Calculated properties

InGaZnO₄ in a low-density amorphous state at 5.24 g/cm³, Ga atom (bonded to 4 O; 3.33 Å from the defect) at an O vacancy (charge +2; the missing O was bonded to 2 In and 2 Zn; nearest metals Zn at 2.3 Å, In at 2.5 Å, Zn at 3.1 Å, Ga at 3.3 Å and In at 3.3 Å) by LAK on r²SCAN geometries (remark: such values missed their lab check; a learned potential made the glass) => quadrupole coupling C_Q of ⁷¹Ga 13.6 MHz